With LDA, we obtain for Mg4Co3RhSi2 [Amm2] (remark: doubtful: it includes the strain energy of another functional's geometry) an alloy formation enthalpy from the P4/mbm parent compounds Mg₂Co₂Si and Mg₂Rh₂Si of 7.794 meV/atom.